bare monoclinic HfO2(001), surface O atom (bonded to 2 Hf, and to C of the adsorbate; 0.2 Å above the adsorbate-free surface's top heavy atom; one of 2 alike) beside intact adsorbed CoCp(CO)2, coverage 0.95 per nm²
functional: r²SCAN on r²SCAN+rVV10 geometries
remark: the surface is metastable, as it has a lower form; a bond of the surface opens
Bader charge of O (ground state): -1.26 e
range of the initial-state O 1s shifts over the like atoms (highest less lowest): 0.31 eV